At the rev-vdW-DF2 level, the reaction BF3* → BF2* + F* on Mo(321) (remark: this method missed its lab check) shows a forward barrier Ea,fwd, referenced to the adsorbed reactant of 0.22 eV and a TS energy vs. gas-phase reactant of -0.54 eV. According to RPBE//rev-vdW-DF2, the reaction Ru(Me-amd)2(CO)2* → Ru(Me-amd)2(CO)* + CO* on Ru(0001) precovered with 5.0 H per nm² (1.59 nm² cell, Me-amd: N,N'-dimethylacetamidinate) (remark: the search may have missed a lower arrangement of the layer) has a forward barrier Ea,fwd, referenced to the adsorbed reactant of 0.62 eV, a TS energy vs. gas-phase reactant of 0.53 eV and a ΔΔE_TS (covered − clean, each vs. gas phase) of 0.27 eV.